Calculated properties

Compound	System	Method	Remark	Result
amorphous Si3N4 with 4.3×10¹⁴ cm⁻² NH2 and 4.3×10¹⁴ cm⁻² NH	reaction N-H* + MoO2Br2 → N-MoO2Br* + HBr at a full inhibitor layer of acetic acid (bound by AcOH + NH2* → C2H3O2* + NH3; 4.3 per nm²), less one molecule per cell,, surface cell area 1.16 nm², p = 10 Pa	transition-state theory on optB88-vdW//r2SCAN+rVV10	not checked against measurements; its edge-sharing tetrahedra may be unusually reactive; one patch of a glass that a learned potential made; the slab has a lower form; with estimated vibrations	activation energy of the reaction from the adsorbed state, from the local Arrhenius slope at 400 °C 1.27 eV; log10 of the first-order rate constant for reaction of the adsorbed species, in s⁻¹, at 400 °C 3.7; decadic logarithm of the reverse reaction rate constant, k in s⁻¹, at 400 °C 11.4; log10 of the reactive sticking coefficient at 400 °C -4.4
amorphous SiO2 with 4.1 OH/nm²	reaction O-H* + Ru(PhEt)(Et-chd) → O-Ru(PhEt)(Et-chd·H)* (Ru(PhEt)(Et-chd) = (1-ethyl-1,4-cyclohexadiene)(ethylbenzene)ruthenium), surface cell area 1.45 nm², p = 10 Pa	transition-state theory on r2SCAN+rVV10	this method missed its lab check on sticking probabilities; a higher saddle may lie on the way; a lower path may exist; an approximate top, which may be no true saddle; one patch of a glass that a learned potential made; the adsorbed and transition states count from slightly different forms of the surface; the slab has a lower form	activation energy of the reaction from the adsorbed state, from the local Arrhenius slope at 250 °C 0.48 eV; log10 of the prefactor of the reaction from the adsorbed state in s⁻¹ at 250 °C 12.7; log10 of the first-order rate constant for reaction of the adsorbed species, in s⁻¹, at 250 °C 8.0; log10 of the forward rate per site in s⁻¹ at 250 °C, ignoring the reverse reaction 3.9